First-principles data

Calculations on an O atom (bonded to 2 In, 1 Ga and 1 Zn; 3.20 Å from the defect) at an O vacancy holding one H (charge -1; as H on metal; the missing O was bonded to 2 In and 1 Ga; nearest metals Ga at 1.6 Å, In at 1.9 Å, In at 2.3 Å, In at 3.2 Å and Zn at 3.3 Å) in a-In–Ga–Zn–O with cation ratio In:Ga:Zn = 1:2:1 with LAK on r2SCAN geometries (remark: such values missed their lab check; a learned potential made the glass; metals trap two of the electrons, and in HSE06 such forms are almost never as stable as charge +1) yield a C_Q (e²qQ/h) of ¹⁷O of 3.18 MHz. With HSE06 on r2SCAN geometries, we obtain for an O atom (bonded to 1 In, 2 Ga and 1 Zn; to 1 In and 2 Ga without the defect; 3.91 Å from the defect) at an O vacancy holding one H (charge +1; as H on metal; the missing O was bonded to 1 Ga and 2 Zn; nearest metals Ga at 1.7 Å, Zn at 2.2 Å, Zn at 2.3 Å, Ga at 3.2 Å and Ga at 3.4 Å) in amorphous InGaZnO4 (remark: such values missed their lab check; a learned potential made the glass) a C_Q (e²qQ/h) of ¹⁷O of -3.31 MHz. With r2SCAN meta-GGA, we obtain for an O atom (bonded to 2 Ga; 3.69 Å from the defect) at an O vacancy (charge 0; the missing O was bonded to 3 In; nearest metals In at 1.8 Å, In at 2.0 Å, In at 2.0 Å, Ga at 3.2 Å and In at 3.6 Å) in amorphous In-Ga oxide (In:Ga = 1:1) (remark: such values missed their lab check; a learned potential made the glass) a C_Q (e²qQ/h) of ¹⁷O of -5.51 MHz and a quadrupole asymmetry parameter η of 0.69. Calculations on an O atom (bonded to 3 Ga; 2.40 Å from the defect) at an O vacancy (charge 0; the missing O was bonded to 3 Ga; nearest metals Ga at 1.4 Å, Ga at 1.6 Å, Ga at 2.3 Å, Ga at 3.4 Å and Zn at 3.4 Å) in Ga-Zn-O in the amorphous phase (Ga:Zn at. ratio 2:1) with r2SCAN meta-GGA (remark: such values missed their lab check; a learned potential made the glass) yield a C_Q (e²qQ/h) of ¹⁷O of 5.61 MHz and a quadrupole asymmetry parameter η of 0.45. With r2SCAN with semicore states, we obtain for an O atom (bonded to 3 Ga at 1.82 to 1.89 Å) in In-Ga-O in the amorphous phase (In:Ga at. ratio 1:5) (pristine, quenched model 2) (remark: such values missed their lab check; a learned potential made the glass) a C_Q (e²qQ/h) of ¹⁷O of 5.72 MHz. Calculations on an O atom (bonded to 1 In and 2 Ga; 3.27 Å from the defect) at an O vacancy (charge 0; the missing O was bonded to 1 In, 1 Ga and 1 Zn; nearest metals Ga at 1.5 Å, Zn at 1.6 Å, In at 2.1 Å, In at 3.2 Å and In at 3.4 Å) in a-In–Ga–Zn–O with cation ratio In:Ga:Zn = 4:2:3 with LAK on r2SCAN geometries (remark: such values missed their lab check; a learned potential made the glass) yield a C_Q (e²qQ/h) of ¹⁷O of -4.77 MHz. With HSE06 on r2SCAN geometries, we obtain for an O atom (bonded to 4 In; 2.71 Å from the defect) at an O vacancy holding one H (charge +1; as H on metal; the missing O was bonded to 4 In; nearest metals In at 2.1 Å, In at 2.2 Å, In at 2.3 Å, In at 2.6 Å and In at 3.5 Å) in a-In–Ga–Zn–O with cation ratio In:Ga:Zn = 10:1:1 (remark: such values missed their lab check; a learned potential made the glass) a C_Q (e²qQ/h) of ¹⁷O of -1.37 MHz. With r2SCAN meta-GGA, we obtain for an O atom (bonded to 2 Ga and 1 Zn; 2.96 Å from the defect) at an O vacancy holding one H (charge +1; as H on metal; the missing O was bonded to 1 Ga and 2 Zn; nearest metals Ga at 1.9 Å, Zn at 2.0 Å, Zn at 2.3 Å, In at 3.0 Å and Ga at 3.4 Å) in a-In–Ga–Zn–O with cation ratio In:Ga:Zn = 5:1:3 (remark: such values missed their lab check; a learned potential made the glass) a C_Q (e²qQ/h) of ¹⁷O of 5.71 MHz and a quadrupole asymmetry parameter η of 0.33. With LAK on r2SCAN geometries, we obtain for an O atom (bonded to 1 In and 2 Ga; 2.83 Å from the defect) at interstitial H (charge -1; as a hydroxyl; nearest metals Zn at 2.2 Å, In at 2.5 Å, In at 2.6 Å, Ga at 2.7 Å and Zn at 2.7 Å) in a-In–Ga–Zn–O with cation ratio In:Ga:Zn = 2:2:1 (remark: such values missed their lab check; a learned potential made the glass; metals trap two of the electrons, and in HSE06 such forms are almost never as stable as charge +1; includes a lasting rearrangement of the glass) a C_Q (e²qQ/h) of ¹⁷O of 5.91 MHz. Calculations on an O atom (bonded to 3 In and 1 Ga at 1.98 to 2.29 Å) in a-In–Ga–Zn–O with cation ratio In:Ga:Zn = 4:1:1 (pristine, quenched model 4) with HSE06 on r2SCAN geometries (remark: such values missed their lab check; a learned potential made the glass) yield a C_Q (e²qQ/h) of ¹⁷O of -1.77 MHz. With r2SCAN with semicore states, we obtain for an O atom (bonded to 1 Ga and 3 Zn at 1.85 to 2.08 Å) in a-In–Ga–Zn–O with cation ratio In:Ga:Zn = 2:1:2 (pristine, quenched model 3) (remark: such values missed their lab check; a learned potential made the glass) a C_Q (e²qQ/h) of ¹⁷O of -2.83 MHz. With LAK on r2SCAN geometries, we obtain for an O atom (bonded to 2 In and 2 Zn; 3.18 Å from the defect) at an O vacancy (charge 0; the missing O was bonded to 1 In and 3 Zn; nearest metals Zn at 1.7 Å, Zn at 1.8 Å, In at 2.0 Å, Zn at 2.4 Å and In at 3.3 Å) in In-Zn-O in the amorphous phase (In:Zn at. ratio 1:3) (remark: such values missed their lab check; a learned potential made the glass) a C_Q (e²qQ/h) of ¹⁷O of -1.29 MHz. Calculations on an O atom (bonded to 3 In and 1 Zn; 3.74 Å from the defect) at an O vacancy holding one H (charge -1; as H on metal; the missing O was bonded to 4 In; nearest metals In at 1.9 Å, In at 2.0 Å, In at 2.3 Å, In at 2.3 Å and Ga at 3.5 Å) in a-In–Ga–Zn–O with cation ratio In:Ga:Zn = 3:1:2 with r2SCAN meta-GGA (remark: such values missed their lab check; a learned potential made the glass; metals trap two of the electrons, and in HSE06 such forms are almost never as stable as charge +1) yield a C_Q (e²qQ/h) of ¹⁷O of -1.51 MHz and a quadrupole asymmetry parameter η of 0.36. With LAK on r2SCAN geometries, we obtain for an O atom (bonded to 1 In and 3 Zn at 1.93 to 2.22 Å) in In-Zn-O in the amorphous phase (In:Zn at. ratio 2:1) (pristine, quenched model 1) (remark: such values missed their lab check; a learned potential made the glass) a C_Q (e²qQ/h) of ¹⁷O of -2.31 MHz. Calculations on an O atom (bonded to 1 In and 2 Ga; 3.39 Å from the defect) at interstitial H (charge +1; as a hydroxyl; nearest metals In at 2.4 Å, Ga at 2.5 Å, Ga at 2.6 Å, Ga at 2.8 Å and Ga at 3.0 Å) in amorphous In-Ga-Zn oxide (In:Ga:Zn = 1:4:1) with HSE06 on r2SCAN geometries (remark: such values missed their lab check; a learned potential made the glass) yield a C_Q (e²qQ/h) of ¹⁷O of 6.54 MHz. Calculations on an O atom (bonded to 3 In and 1 Zn; 3.05 Å from the defect) at an O vacancy (charge 0; the missing O was bonded to 3 In and 1 Ga; nearest metals In at 1.7 Å, Ga at 1.7 Å, In at 2.6 Å, In at 2.8 Å and In at 3.5 Å) in a-In–Ga–Zn–O with cation ratio In:Ga:Zn = 3:1:1 with r2SCAN meta-GGA (remark: such values missed their lab check; a learned potential made the glass) yield a C_Q (e²qQ/h) of ¹⁷O of -2.17 MHz and a quadrupole asymmetry parameter η of 0.61. With r2SCAN meta-GGA, we obtain for an O atom (bonded to 2 In and 1 Ga; 3.12 Å from the defect) at an O vacancy (charge 0; the missing O was bonded to 2 Ga and 1 Zn; nearest metals Ga at 1.6 Å, Ga at 1.6 Å, Zn at 2.4 Å, Zn at 3.2 Å and Zn at 3.6 Å) in a-In–Ga–Zn–O with cation ratio In:Ga:Zn = 1:1:2 (remark: such values missed their lab check; a learned potential made the glass) a C_Q (e²qQ/h) of ¹⁷O of 5.54 MHz and a quadrupole asymmetry parameter η of 0.38. Calculations on an O atom (bonded to 3 Ga; 3.94 Å from the defect) at interstitial H (charge -1; as a hydroxyl; nearest metals Ga at 2.4 Å, Ga at 2.7 Å, Ga at 3.6 Å, Ga at 3.7 Å and Ga at 3.7 Å) in Ga2O3 in the amorphous state with LAK on r2SCAN geometries (remark: such values missed their lab check; a learned potential made the glass; metals trap two of the electrons, and in HSE06 such forms are almost never as stable as charge +1) yield a C_Q (e²qQ/h) of ¹⁷O of 5.37 MHz. Calculations on an O atom (bonded to 3 Ga; 3.77 Å from the defect) at an O vacancy holding two H (charge 0; as two H on metals; the missing O was bonded to 2 Ga and 2 Zn; nearest metals Zn at 1.8 Å, Ga at 2.0 Å, Ga at 2.1 Å, Zn at 2.3 Å and Ga at 3.3 Å) in Ga-Zn-O in the amorphous phase (Ga:Zn at. ratio 5:1) with HSE06 on r2SCAN geometries (remark: such values missed their lab check; a learned potential made the glass) yield a C_Q (e²qQ/h) of ¹⁷O of 4.93 MHz. With r2SCAN meta-GGA, we obtain for an O atom (bonded to 1 In and 3 Zn; 3.30 Å from the defect) at interstitial H (charge +1; as a hydroxyl; nearest metals Zn at 2.3 Å, In at 2.6 Å, In at 2.8 Å, In at 2.9 Å and Zn at 3.2 Å) in amorphous In-Zn oxide (In:Zn = 1:2) (remark: such values missed their lab check; a learned potential made the glass) a C_Q (e²qQ/h) of ¹⁷O of 2.10 MHz and a quadrupole asymmetry parameter η of 0.37. With LAK on r2SCAN geometries, we obtain for an O atom (bonded to 2 In and 1 Ga; 3.78 Å from the defect) at interstitial H (charge +1; as a hydroxyl; nearest metals Ga at 2.4 Å, In at 2.4 Å, Zn at 2.5 Å, Ga at 2.6 Å and Ga at 2.9 Å) in a-In–Ga–Zn–O with cation ratio In:Ga:Zn = 2:3:1 (remark: such values missed their lab check; a learned potential made the glass; the sign means little, as η is near 1) a C_Q (e²qQ/h) of ¹⁷O of 4.14 MHz. Calculations on an O atom (bonded to 2 In and 2 Zn; 2.87 Å from the defect) at an O vacancy holding two H (charge 0; as two H on metals; the missing O was bonded to 3 In; nearest metals In at 2.0 Å, In at 2.4 Å, In at 2.5 Å, In at 2.6 Å and In at 3.1 Å) in amorphous In-Ga-Zn oxide (In:Ga:Zn = 5:1:6) with LAK on r2SCAN geometries (remark: such values missed their lab check; a learned potential made the glass; includes a lasting rearrangement of the glass) yield a C_Q (e²qQ/h) of ¹⁷O of -1.14 MHz. Calculations on an O atom (bonded to 1 Ga and 3 Zn; 2.49 Å from the defect) at interstitial H (charge -1; as a hydroxyl; nearest metals Ga at 2.3 Å, Zn at 2.3 Å, Zn at 2.4 Å, Zn at 2.6 Å and Zn at 2.7 Å) in Ga-Zn-O in the amorphous phase (Ga:Zn at. ratio 1:2) with r2SCAN meta-GGA (remark: such values missed their lab check; a learned potential made the glass; metals trap two of the electrons, and in HSE06 such forms are almost never as stable as charge +1; includes a lasting rearrangement of the glass) yield a C_Q (e²qQ/h) of ¹⁷O of -2.54 MHz and a quadrupole asymmetry parameter η of 0.50. With HSE06 on r2SCAN geometries, we obtain for an O atom (bonded to 2 In and 2 Ga at 1.96 to 2.33 Å) in a-In–Ga–Zn–O with cation ratio In:Ga:Zn = 1:3:2 (pristine, quenched model 1) (remark: such values missed their lab check; a learned potential made the glass) a C_Q (e²qQ/h) of ¹⁷O of 2.71 MHz.